Q: What does SevenNet-0 (machine-learned potential) give for YNbO4 in Cmmm?
A: The bulk modulus K is 156 GPa.

Q: What does PET-OMat-S (machine-learned potential) give for V2IrNiSi2 in R3m, rhombohedral?
A: The bulk modulus K is 175 GPa.

Task: estimate the MACE-MPA-0 (machine-learned potential) result for TlNbS3 in Pnma, orthorhombic (remark: doubtful: it relaxed to a cell whose proportions differ from the given one's by over 8%).
Answer: bulk modulus K 29 GPa

Task: estimate the PBEsol result for In3Br2I in P-6m2.
Answer: bulk modulus K 18 GPa

Task: estimate the PET-OMat-S (machine-learned potential) result for Mn3GaN in Pm-3m, cubic.
Answer: bulk modulus K 152 GPa

Task: estimate the LDA result for β-AgI in P63mc.
Answer: bulk modulus K 41 GPa
When it is measured, the bulk modulus is 24 GPa (β).

Task: estimate the optB88-vdW result for ordered Ga0.5Al0.5Bi in P-4m2, tetragonal (same cell size and shape as GaAlSb2).
Answer: bulk modulus K 58 GPa

Q: What does PET-OMat-S (machine-learned potential) give for Co3Fe in C2/m, monoclinic?
A: The bulk modulus K is 176 GPa.

Task: estimate the PBE result for B2 TiNi.
Answer: bulk modulus K 158 GPa
In experiments on it, the bulk modulus is 140 GPa (B2).

Task: estimate the SevenNet-0 (machine-learned potential) result for Pb2SnSe3 in P-3m1, trigonal (same cell size and shape as Pb2SnS3).
Answer: bulk modulus K 71 GPa

Q: What does PET-OMAD-S (machine-learned potential) give for InGaBi2 in P3m1?
A: The bulk modulus K is 36 GPa.

Task: estimate the PET-MAD-S 1.6 (machine-learned potential) result for ZrAl in P4/mmm, tetragonal.
Answer: bulk modulus K 104 GPa

Task: estimate the CHGNet 0.3.0 (machine-learned potential) result for BaCd2P2 in P-3m1, trigonal (same cell size and shape as BaCd2As2).
Answer: bulk modulus K 29 GPa

Task: estimate the PBEsol result for wurtzite AlP.
Answer: bulk modulus K 87 GPa
As measured, AlP (F-43m) has a bulk modulus of 95 GPa.

Q: What does PET-MAD-S 1.6 (machine-learned potential) give for Hf2NbC2N in I4mm?
A: The bulk modulus K is 237 GPa.

Task: estimate the PET-OMat-S (machine-learned potential) result for ordered AlP0.25As0.5Sb0.25 in Cm, monoclinic.
Answer: bulk modulus K 64 GPa

Task: estimate the MACE-MPA-0 (machine-learned potential) result for BiCoO2S in P4mm, tetragonal.
Answer: bulk modulus K 65 GPa

Q: What does MACE-MPA-0 (machine-learned potential) give for Zr7Co6 in R-3m, rhombohedral?
A: The bulk modulus K is 136 GPa.

Task: estimate the r²SCAN+D3(BJ) result for HSe in P41212, tetragonal.
Answer: bulk modulus K 11 GPa

Q: What does MEAM (force field) give for Ni in Im-3m (remark: doubtful: the cell is unstable against strain in DFT)?
A: The bulk modulus K is 187 GPa.
Experimentally, Ni (Fm-3m) has a bulk modulus of 177.3 GPa (293 K, unmagnetised, soft).

Q: What does PET-OMat-S (machine-learned potential) give for Co2Al3 in R-3m, rhombohedral?
A: The bulk modulus K is 126 GPa.

Task: estimate the PET-MAD-S 1.6 (machine-learned potential) result for CuAu-I ordered In0.5Ga0.5As in P-4m2, tetragonal.
Answer: bulk modulus K 58 GPa

Task: estimate the PBEsol result for ordered Cd0.5Zn0.5S in P-4m2, tetragonal.
Answer: bulk modulus K 70 GPa

Task: estimate the SevenNet-0+D3(BJ) (machine-learned potential) result for HfSnPtSe6 in P3m1, trigonal.
Answer: bulk modulus K 34 GPa

Q: What does PBE give for PbWO4 in I41/amd, tetragonal?
A: The bulk modulus K is 61 GPa.
In the lab, PbWO4 (I41/a) shows a bulk modulus of 67 GPa.

Q: What does PET-OMat-S (machine-learned potential) give for ordered NiGa0.4Al0.6 in P4/mmm, tetragonal?
A: The bulk modulus K is 154 GPa.

Q: What does PBE give for rock-salt CdO (remark: doubtful)?
A: The bulk modulus K is 127 GPa.
As measured, CdO (Fm-3m) has a bulk modulus of 148 GPa (monteponite, 298 K, isothermal, K' fixed at 4).

Task: estimate the PET-OMat-S (machine-learned potential) result for Ti2PtCu in P4/mmm.
Answer: bulk modulus K 153 GPa

Task: estimate the PBEsol result for Zn3Hg3Se2Te4 in P3m1, trigonal.
Answer: bulk modulus K 47 GPa

Q: What does PET-MAD-S 1.6 (machine-learned potential) give for ordered Cu2Sb0.5As0.5 in P4mm, tetragonal?
A: The bulk modulus K is 105 GPa.

Task: estimate the SevenNet-0 (machine-learned potential) result for K5NaTe3 in P-62m, hexagonal.
Answer: bulk modulus K 18 GPa

Task: estimate the PBEsol result for NbMo in Pm-3m, cubic.
Answer: bulk modulus K 236 GPa